Cu2HfTe2Se [C2/m], Al on the Hf site, under the most favorable growth conditions for the defect by r2SCAN with HSE06 band edges => formation energy with the Fermi level at midgap 0.63 eV
LaAgO2 [P63/mmc], (11-20) surface, ending in LaAgO2 over LaAgO2 by DFT (r2SCAN) => theoretical electronic band gap of the surface 2.82 eV